HISS gives Hf-site Pd in monoclinic hafnium oxide in P2<sub>1</sub>/c (net spin moment: 1 μB for charge -1, 0 μB for charge -2, metastable defect configuration for charge -2) (remark: a lower electronic state was found) a ΔQ (-1/-2) of 2.44 amu^½ Å and a maximum atomic displacement between charge states -1 and -2 of 0.25 angstrom.